Calculated properties

r²SCAN predicts that Ag5Ge (Cmmm) has a stiffness coefficient c44 of 42.1 GPa, a stiffness coefficient c55 of 32.8 GPa and a stiffness coefficient c66 of 37.3 GPa.
r²SCAN predicts that monoclinic AlBHO9P2Rb (P21/c) has a stiffness coefficient c11 of 125 GPa, a stiffness coefficient c12 of 32.8 GPa, a stiffness coefficient c13 of 38.9 GPa, a stiffness coefficient c22 of 64.0 GPa, a stiffness coefficient c23 of 36.3 GPa and a stiffness coefficient c33 of 156 GPa.
r²SCAN predicts that monoclinic Mo2Nb5W5 (C2/m) has a stiffness coefficient c46 of 1.0 GPa.
r²SCAN gives hexagonal Mn6SmSn6 (P6/mmm) a stiffness coefficient c11 of 115 GPa, a stiffness coefficient c12 of 26.9 GPa, a stiffness coefficient c13 of 32.8 GPa, a stiffness coefficient c33 of 153 GPa and a stiffness coefficient c44 of 48.3 GPa.
r²SCAN gives monoclinic MnS2Se2Ti2 (C2/m) a stiffness coefficient c46 of -7.1 GPa.
r²SCAN gives Ca5Al2Sn (I4/mcm) a stiffness coefficient c11 of 54.6 GPa, a stiffness coefficient c12 of 21.1 GPa, a stiffness coefficient c13 of 23.2 GPa, a stiffness coefficient c33 of 40.7 GPa, a stiffness coefficient c44 of 24.4 GPa and a stiffness coefficient c66 of 30.5 GPa.
r²SCAN predicts that La2CuAu2 (C2/m) has a stiffness coefficient c11 of 71.8 GPa, a stiffness coefficient c12 of 63.2 GPa, a stiffness coefficient c13 of 54.4 GPa, a stiffness coefficient c22 of 89.0 GPa, a stiffness coefficient c23 of 65.0 GPa and a stiffness coefficient c33 of 77.0 GPa.
r²SCAN gives monoclinic O12Os3Rb2U (C2) a stiffness coefficient c46 of 7.2 GPa.
r2SCAN+rVV10 predicts that chalcopyrite-ordered AsGa2Sb has a stiffness coefficient c11 of 103 GPa, a stiffness coefficient c12 of 45.2 GPa, a stiffness coefficient c13 of 45.6 GPa, a stiffness coefficient c33 of 101 GPa, a stiffness coefficient c44 of 51.8 GPa and a stiffness coefficient c66 of 51.3 GPa.
r2SCAN+U predicts that FeV2(PO4)3 (P-1) has a stiffness coefficient c11 of 200 GPa, a stiffness coefficient c12 of 125 GPa, a stiffness coefficient c13 of 105 GPa, a stiffness coefficient c22 of 207 GPa, a stiffness coefficient c23 of 112 GPa and a stiffness coefficient c33 of 234 GPa.
r²SCAN predicts that monoclinic P4ScZr3 (P2/c) has a stiffness coefficient c44 of 110 GPa, a stiffness coefficient c55 of 111 GPa, a stiffness coefficient c66 of 81.8 GPa, a stiffness coefficient c15 of -39.0 GPa, a stiffness coefficient c25 of 37.5 GPa and a stiffness coefficient c35 of -0.7 GPa.
r²SCAN gives tetragonal Al4Ca2Ga3Pd (P-4m2) a stiffness coefficient c11 of 113 GPa, a stiffness coefficient c12 of 44.2 GPa, a stiffness coefficient c13 of 49.4 GPa, a stiffness coefficient c33 of 139 GPa, a stiffness coefficient c44 of 36.6 GPa and a stiffness coefficient c66 of 34.1 GPa.
r²SCAN predicts that KSrCuH4 (P21/m) has a stiffness coefficient c44 of 8.3 GPa, a stiffness coefficient c55 of 6.7 GPa, a stiffness coefficient c66 of 17.9 GPa, a stiffness coefficient c15 of -4.8 GPa, a stiffness coefficient c25 of -2.7 GPa and a stiffness coefficient c35 of -4.5 GPa.
r²SCAN predicts that monoclinic Bi2Ge2O7 (C2/m) (remark: elastically unstable) has a stiffness coefficient c11 of 256 GPa, a stiffness coefficient c12 of 53.3 GPa, a stiffness coefficient c13 of 98.6 GPa, a stiffness coefficient c22 of 70.2 GPa, a stiffness coefficient c23 of 68.7 GPa and a stiffness coefficient c33 of 155 GPa.
r²SCAN predicts that orthorhombic BaCaSi2 (Amm2) has a stiffness coefficient c44 of 25.3 GPa, a stiffness coefficient c55 of 20.7 GPa and a stiffness coefficient c66 of 46.2 GPa.
r2SCAN+rVV10 gives triclinic AuF6Zr (P-1) a stiffness coefficient c24 of -3.5 GPa, a stiffness coefficient c25 of 1.0 GPa, a stiffness coefficient c26 of 7.9 GPa, a stiffness coefficient c34 of -3.9 GPa, a stiffness coefficient c35 of 8.0 GPa and a stiffness coefficient c36 of 9.0 GPa.
r2SCAN+rVV10 gives triclinic C28H18N6O10Zn2 (P-1) a stiffness coefficient c45 of 1.3 GPa, a stiffness coefficient c46 of 1.8 GPa and a stiffness coefficient c56 of 1.4 GPa.
r2SCAN+U predicts that Ba3Fe2O7 (I4/mmm) has a stiffness coefficient c11 of 189 GPa, a stiffness coefficient c12 of 83.4 GPa, a stiffness coefficient c13 of 77.6 GPa, a stiffness coefficient c33 of 177 GPa, a stiffness coefficient c44 of 49.0 GPa and a stiffness coefficient c66 of 94.9 GPa.
r2SCAN+rVV10 gives triclinic C14H12Co3N2O12 (P-1) a stiffness coefficient c44 of 15.8 GPa, a stiffness coefficient c55 of 36.2 GPa, a stiffness coefficient c66 of 15.4 GPa, a stiffness coefficient c14 of -4.3 GPa, a stiffness coefficient c15 of -1.1 GPa and a stiffness coefficient c16 of 5.2 GPa.
r2SCAN+rVV10 predicts that monoclinic H6MgO16S4 (P21/c) has a stiffness coefficient c46 of -7.0 GPa.
r²SCAN gives tetragonal AsHf4Ni (I422) a stiffness coefficient c11 of 197 GPa, a stiffness coefficient c12 of 137 GPa, a stiffness coefficient c13 of 108 GPa, a stiffness coefficient c33 of 194 GPa, a stiffness coefficient c44 of 68.5 GPa and a stiffness coefficient c66 of 34.7 GPa.
r²SCAN gives triclinic BaF8MgZn2 (P-1) a stiffness coefficient c44 of 25.0 GPa, a stiffness coefficient c55 of 29.1 GPa, a stiffness coefficient c66 of 40.0 GPa, a stiffness coefficient c14 of 4.4 GPa, a stiffness coefficient c15 of -16.0 GPa and a stiffness coefficient c16 of 7.8 GPa.
r²SCAN predicts that Hg-1212 (Hg-1212) has a stiffness coefficient c11 of 189 GPa, a stiffness coefficient c12 of 83.1 GPa, a stiffness coefficient c13 of 38.3 GPa, a stiffness coefficient c33 of 124 GPa, a stiffness coefficient c44 of 13.5 GPa and a stiffness coefficient c66 of 69.6 GPa.
r²SCAN predicts that Ag3SnSe3 (R-3) has a stiffness coefficient c11 of 52.9 GPa, a stiffness coefficient c12 of 33.1 GPa, a stiffness coefficient c13 of 28.8 GPa, a stiffness coefficient c33 of 79.5 GPa, a stiffness coefficient c44 of 28.6 GPa and a stiffness coefficient c14 of 0.4 GPa.